Computed values

With rev-vdW-DF2, we obtain for chromium molybdenum phosphide (CrMoP2) (space group P-6m2, #187) (P-6m2-type order, 19% pairs of dissimilar atoms) (remark: doubtful: it includes the strain energy of another functional's geometry) a heat of formation of -0.58 eV/atom.
Calculations on GeTe2 (space group I4/mcm, #140) with LDA yield a N(E) within ~0.2 eV of EF of 0.287 states/eV per atom.
Calculations on Ir4CuAl3 (space group Pmmm) with PBEsol (remark: without LO-TO splitting) yield a highest Γ-point phonon frequency of 369 1/cm.
Calculations on gold lead antimonide (Au8Pb2Sb) (space group C2/m, #12) with PET-MAD-S 1.6 (machine-learned potential) yield a bulk elastic modulus of 90 GPa.
Calculations on MnBPb (space group P21/m, #11) with PBEsol yield an average volume per atom of 15.4 Å3/atom.
With PBEsol, we obtain for the Ta-V compound TaV2 (space group Cmmm, #65) (under uniaxial strain of -0.8% in the [100] direction) a N(E) within ~0.2 eV of EF of 1.579 states/eV per atom, an energy difference ΔE with respect to the unstrained lattice of 0.292 meV per atom and a uniaxial stress (+ tensile, − compressive) of -1.071 GPa.
Calculations on the Hf-Mn-Rh-Fe compound HfMnRhFe (space group P4/nmm, #129) with PBEsol yield a ρ of 11.54 g/cm3 and a mean NN distance of 2.605 angstrom.
With vdW-DF-C09, we obtain for In2Al2SbAs3 (space group P3m1, #156) a heat of formation of -0.23 eV/atom.
Calculations on Fe10MnCo (space group P-1) with PBEsol+DMFT yield a largest screened d-shell local moment in the paramagnetic phase of 2.405 Bohr magnetons and a maximum equal-time d-shell moment of 2.960 Bohr magnetons.
With r2SCAN, we obtain for the Zr-Pt compound ZrPt7 (space group I4/mmm, #139) a N(E) within ~0.2 eV of EF of 0.866 states/eV per atom.
Calculations on C10H8Cl2CuI2N2 (space group P-1, #2) (under uniaxial strain of +1% in the [100] direction) with HSE06+D3(BJ) yield a calculated E_gap of 3.00 eV.
With DD-r2SCANH, we obtain for beta-Ge3N4 (space group P63/m) a calculated E_gap of 4.39 eV.
With WC, we obtain for the Co-Cu-Al compound Co3Cu3Al2 (space group Amm2, #38) a calculated E_gap of 0.00 eV.
Calculations on Sn9Si7 (space group P3m1) (at 4 GPa) with LDA yield a calculated E_gap of 0.00 eV.
With HSE06, we obtain for AgAlSiS4 (space group C2) an average nearest-neighbor distance at the 4-coordinate Si site of 2.138 angstrom.
Calculations on zirconium platinum nickel germanide (Zr3Pt2NiGe3) (space group P3m1, #156) (-0.5% (11-20) biaxial strain) with r2SCAN (remark: doubtful) yield an effective mass of electrons of 1.17 m₀.